formula, symmetry, case, functional, remark, result
hexagonal Ga₂AlN₂P, P6₃mc, "Hg-on-Ga substitution (HgGa) (3-fold site), 25% Hg", r²SCAN+SOC, -, density of states within about 0.4 eV of the Fermi energy 0.167 states/eV per atom
Ca2MnNi3As4, C222, "Sc substituting for Ca, 1 in 6", DFT (PBEsol), -, density of states within about 0.4 eV of the Fermi energy 0.505 states/eV per atom; spin polarization near the Fermi level -3.04 %; total spin moment m_s of the cell 10.15 μB; maximum site-projected spin moment 3.218 μB
hexagonal SrAg₃Al₂, P6/mmm, "Mg-on-Ag substitution (MgAg), 1 in 18", hybrid DFT (HSE06), -, density of states within about 0.4 eV of the Fermi energy 0.370 states/eV per atom
rock-salt GaTe, Fm3̄m, "S-on-Te substitution (STe), 1 in 27", r²SCAN+SOC, doubtful, density of states within about 0.4 eV of the Fermi energy 0.440 states/eV per atom
tetragonal ZrTaSi, P4/nmm, -, HSE03+SOC, -, density of states within about 0.4 eV of the Fermi energy 0.372 states/eV per atom
orthorhombic ZrPd₂Cu, Pmmn, "Hf-on-Zr substitution (HfZr), 1 in 8", DFT (r2SCAN), -, density of states within about 0.4 eV of the Fermi energy 0.405 states/eV per atom
rhombohedral La₂MnGaO₆, R3̄, -, DFT (r2SCAN), -, density of states within about 0.4 eV of the Fermi energy 0.174 states/eV per atom; spin polarization near the Fermi level 100 %; maximum site-projected spin moment 3.513 μB
Ti2Mo2Rh, I4/mmm, "Nb substituting for Mo, 1 in 10", hybrid DFT (HSE06), -, density of states within about 0.4 eV of the Fermi energy 0.325 states/eV per atom